crystal  symmetry  case  method  result
trigonal Zr$_2$HfS$_6$  P$\bar{3}$m1, No. 164  -  PET-MAD-S 1.6+D3(BJ) (machine-learned potential)  shear modulus (VRH average) 24.82 GPa; VRH-averaged elastic modulus E 61.27 GPa; C$_{11}$ 137.7 GPa; C$_{12}$ 24.77 GPa; C$_{13}$ 10.40 GPa; C$_{33}$ 40.69 GPa
tetragonal ZnSn$_2$Pb$_3$S$_6$  P4mm, No. 99  -  GGA-PBEsol  atomic volume 24 Å3/atom
rhombohedral ZnGeN$_2$  R3m, No. 160  uniaxial [0001] strain of -1%  GGA-PBEsol  lattice parameter a 3.190 Å; c-axis lattice parameter 15.60 Å; crystallographic density D$_x$ 6.016 g/cm3; average nearest-neighbour interatomic distance 1.870 Å; min. Zn–1NN distance 1.956 Å; longest Zn–neighbour distance in the first coordination sphere 2.063 Å
α-CsSnI3  Pm-3m  +1.6% uniaxial strain along [001], other dimensions held  PW91  theoretical lowest direct bandgap 0.481 eV